{"formula": "TaTiW8", "sg": "P-1", "xc": "optB86b-vdW", "remark": "doubtful: it includes the strain energy of another functional's geometry", "ΔH_mix relative to TiW4 (C2/m) and TaW4 (C2/m) [meV atom⁻¹]": -3.186}